Computed values

Formula; System; Method; Remark; Position of the +2/+1 charge transition level relative to the valence-band maximum of 4H-SiC [eV]; Position of the +1/0 charge transition level relative to the valence-band maximum of 4H-SiC [eV]
interstitial C at the interfaces of SiO2 with both polar surfaces of 4H-SiC; 0.7 Å into the 4H-SiC from interface 2, the C face, (000-1), of 4H-SiC against SiO2, bonded to 1 C + 3 Si at charge +2, bonded to 1 C + 1 H + 2 Si at charge -2; DFT (r2SCAN); "one site in one model; the same calculation in HSE06 missed its lab check"; 0.12; 0.82